Calculated properties

Crystal	System	Functional	Remark	Result
N2H4/Mo(110) with 1.7 preadsorbed C6H5C2H5 per nm²	1.75 nm² cell, PhEt: ethylbenzene	r²SCAN+rVV10//rev-vdW-DF2	the same calculation in rev-vdW-DF2 missed its lab check on clean surfaces; the search may have missed a lower arrangement of the layer	adsorption energy ΔE_ads (exothermic negative) -1.37 eV
F2 adsorbate on a hydroxylated TiO2(001) anatase surface with a terminal OH coverage of 4.7 per nm²	intact molecule, surface coverage 0.78 nm^-2	r²SCAN+rVV10	not checked against measurements; the real surface's reconstruction is left out; at best metastable, as a reacted form is lower in r2SCAN+rVV10	adsorbate binding energy E_b (more negative = stronger binding) -0.25 eV
AlMe3 adsorbed on α-cristobalite SiO2(101) with 4.9 F per nm²	intact molecule, surface coverage 0.61 nm^-2	RPA+rSE@PBEsol//r²SCAN+rVV10	not checked against measurements; counts from the monomer, though the vapour can be largely dimers	adsorbate binding energy E_b (more negative = stronger binding) -0.46 eV
GaMe3 adsorbed on fluorinated bixbyite In2O3(111), with 10.1 F per nm²	intact molecule, surface coverage 0.56 nm^-2	RPBE-D3//r²SCAN+rVV10	not checked against measurements; one of several forms of this termination; at best metastable, as a reacted form is lower in r2SCAN+rVV10; a bond of the surface opens	adsorbate binding energy E_b (more negative = stronger binding) -0.70 eV
CF3COOH/a-HfO2 with 6.7 surface OH groups per nm²	intact molecule, surface coverage 0.84 nm^-2	r²SCAN+rVV10	not checked against measurements; one small patch, and a learned potential made the glass; at best metastable, as a reacted form is lower in r2SCAN+rVV10; a bond of the surface opens	adsorbate binding energy E_b (more negative = stronger binding) -1.33 eV
HNiPr2 adsorbed on the clean Cu(111) surface	intact molecule, surface coverage 1.14 nm^-2	vdW-DF2	the same calculation in r2SCAN+rVV10 missed its lab check	adsorbate binding energy E_b (more negative = stronger binding) -0.61 eV
1,3-dimethylimidazol-2-ylidene adsorbed on β-Si3N4(0001) with 6.0 NH2 and 6.0 NH per nm²	intact molecule, surface coverage 0.67 nm^-2	RPBE-D3//r²SCAN+rVV10	not checked against measurements	adsorbate binding energy E_b (more negative = stronger binding) -0.61 eV
HCOOH on a clean germanium (100) surface, p(2×2) reconstruction with asymmetric (buckled) dimers	intact molecule, surface coverage 0.78 nm^-2	r²SCAN+rVV10	this method missed its lab check	adsorbate binding energy E_b (more negative = stronger binding) -0.89 eV
adsorbed CF3COOH on the NH-terminated TiN(111) surface, with NH groups occupying all of the next N positions	intact molecule, surface coverage 1.08 nm^-2	vdW-DF2	not checked against measurements; an idealized termination	adsorbate binding energy E_b (more negative = stronger binding) -0.45 eV
HCl on 1 ML F-capped Si(111) (one F atop each top Si)	intact molecule, surface coverage 0.87 nm^-2	RPA@PBEsol//r²SCAN+rVV10	not checked against measurements; an idealized termination	adsorbate binding energy E_b (more negative = stronger binding) -0.07 eV
(CH3)2NNH2 on NH/Rh(111) at a precoverage of 7.9 NH/nm²	simulation cell of 1.01 nm² in the surface plane	r²SCAN+rVV10//rev-vdW-DF2	the same calculation in rev-vdW-DF2 missed its lab check on clean surfaces; the slab's lower magnetic state isn't used	adsorption energy ΔE_ads (exothermic negative) -0.75 eV
H2O adsorbed on Ru(0001) precovered with 3.9 O per nm²	1.02 nm² cell	r²SCAN+rVV10//rev-vdW-DF2	the same calculation in rev-vdW-DF2 missed its lab check on clean surfaces	adsorption energy ΔE_ads (exothermic negative) -1.01 eV; adsorption energy relative to that on the clean surface (positive = destabilized) -0.27 eV
H2O/a-Al2O3 (7.2 F nm⁻²)	intact molecule, surface coverage 0.90 nm^-2	RPA+rSE@PBEsol//r²SCAN+rVV10	not checked against measurements; one small patch, and a learned potential made the glass; the surface is metastable, as it has a lower form; a bond of the surface opens	adsorbate binding energy E_b (more negative = stronger binding) -1.33 eV
SiHF3 adsorbate on Mo5Si3(110), Si-terminated	-	r²SCAN+rVV10//rev-vdW-DF2	the same calculation in rev-vdW-DF2 missed its lab check; some starts fell apart, so it may be short-lived	adsorption energy ΔE_ads (exothermic negative) -0.27 eV; formation energy E_f with respect to gaseous HF, SiH4 and H2 -4.43 eV
ClF3 on clean β-Ga2O3(010)	intact molecule, surface coverage 0.73 nm^-2	ωB97M-V//r²SCAN+rVV10	not checked against measurements; the surface is metastable, as it has a lower form; at best metastable, as a reacted form is lower in r2SCAN+rVV10	adsorbate binding energy E_b (more negative = stronger binding) -0.96 eV
Si(CH3)3(OCH(CH2N(CH3)2)(CH3)) adsorbed on Ni(111)	-	RPBE//rev-vdW-DF2	the same calculation in rev-vdW-DF2 missed its lab check	adsorption energy ΔE_ads (exothermic negative) 0.46 eV; ΔE_f (references: CH4(g), NH3(g), H2O(g), SiH4(g), H2(g)) 6.68 eV